First-principles data

## C20H8N2S4 (P2_1, No. 4), under 4.5 GPa
PET-OMAD-S+D3(BJ) (machine-learned potential) results
wavenumber of the lowest-lying optical phonon at the Brillouin zone centre (negative if imaginary): 15.31 cm^-1

## La6UO12 (R-3, No. 148), under biaxial strain of +1.5% in the (0001) plane, other dimensions fixed
PBEsol results
ε(0): 20

## Mn2CoNi9 (P4/mmm, No. 123)
r²SCAN results
magnetic moment: 1.3 μB per atom

## B5PN2Sb2 (Imm2, No. 44)
HSE06 results
remark: doubtful: it includes the strain energy of another functional's geometry
formation enthalpy: 0.5 eV/atom

## NiGeO3 (R32, No. 155), R32 site ordering, fraction of unlike pairs = 88%
PET-OMat-S (machine-learned potential) results
remark: not the ground state
average volume per atom: 10 Å^3/atom

## Xe (P6_3/mmc, No. 194), (0001) biaxial strain, ε = -2.4%
rVV10 results
theoretical lowest direct band-gap energy E_dir: 5.721 eV
observed: unstrained Xe (fcc, Fm-3m): band gap = 9.3 eV

## TaNb2Cr2N5 (Imm2, No. 44)
PBEsol results
electronic density of states near the Fermi level (within about 0.2 eV): 0.491 states/eV per atom
spin polarisation near the Fermi level: 13.58 %
maximum atom-resolved spin moment: 2.193 Bohr magnetons

## NbCo3NiAg (Cc, No. 9)
PBEsol results
magnetic moment: 0.3 μB per atom

## Mn3Pt5 (P4/mmm, No. 123)
r2SCAN+rVV10 results
remark: not the ground state
magnetic moment: 1.7 μB per atom

## cubic PbZrO3 (Pm-3m)
RS-DDH results
strong-absorption onset (α = 10 μm⁻¹): 4.131 eV
R at 589 nm: 18.03 %
index of refraction at 589 nm: 2.476
k at 589 nm: 0.000
index of refraction at 193 nm: 2.754
k at 193 nm: 1.608
observed: PbZrO3 (Pbam): refractive index = 2.2 (at 589 nm, greatest principal value)

## PtP (R-3m, No. 166), (0001) biaxial strain, ε = -3%
PET-MAD-S 1.6 (machine-learned potential) results
strain energy: 16.52 meV/atom
mean in-plane stress σ∥ (positive = tensile): -4.573 GPa

## C14H4Te12 (P-1, No. 2)
rVV10 results
average volume per atom: 21 Å^3/atom

## ordered AlP0.5As0.5 (P-4m2, No. 115)
GFN1-xTB (tight binding) results
remark: without LO-TO splitting
highest optical phonon frequency at Γ: 389 cm^-1

## NdMgPO (R-3m, No. 166), (11-20) biaxial strain, ε = -0.8%
HSE06 results
maximum atom-resolved spin moment: 2.822 Bohr magnetons

## C34H28N4 (C2/m, No. 12), under 1.5 GPa
HSE06+D3(BJ) results
theoretical energy band gap: 1.6 eV

## CoRuCuAl2 (P4mm), +3.6% shear strain between [001] and [100]
PBEsol results
electronic density of states near the Fermi level (within about 0.2 eV): 0.703 states/eV per atom
strain energy: 6.607 meV/atom
shearing stress: 4.809 GPa

## Mn3Au5 (Cmmm, No. 65), under 6 GPa
r²SCAN results
remark: doubtful
unit-cell parameter b: 8.491 angstrom

## CsGeO6Br (P312, No. 149)
MACE-MPA-0 (machine-learned potential) results
average volume per atom: 17 Å^3/atom

## PbScAuSe3 (P21/m)
PET-OMAD-S (machine-learned potential) results
remark: doubtful: it relaxed to a cell whose proportions differ from the given one's by over 8%
G_VRH: 20.25 GPa
E_Hill: 52.26 GPa
isotropic Poisson ratio (VRH): 0.290
polycrystalline longitudinal sound velocity: 2.905 km s⁻¹
polycrystalline shear wave velocity: 1.580 km s⁻¹
Debye temperature from elastic wave velocities: 183.4 K

## FeCo4Pt6Ni (Pmm2)
PBEsol+DMFT results
maximum long-time d-shell magnetic moment in the paramagnetic phase: 2.580 Bohr magnetons
max. instantaneous d moment: 2.815 Bohr magnetons

## In4PAsSb2 (Aem2)
PET-OMAD-S (machine-learned potential) results
G_VRH: 21.63 GPa
E_Hill: 56.49 GPa
max. Γ phonon freq. (computed cell): 294.5 cm^-1
energy relative to the I-42m ordering: -10.17 meV/atom
isotropic Poisson ratio (VRH): 0.305
empirical Vickers hardness estimate: 3.267 GPa

## TeAsI (P21/m), +1.2% biaxial strain in the (100) plane
GLLB-SC results
effective mass of electrons: 0.27 m_e

## Hf2TaZrS8 (P3m1, No. 156)
HSE06 results
remark: doubtful: it includes the strain energy of another functional's geometry
formation enthalpy: -1.6 eV/atom

## W2TiMoTe8 (P3m1, No. 156)
r2SCAN+rVV10 results
electronic density of states near the Fermi level (within about 0.4 eV): 0.229 states/eV per atom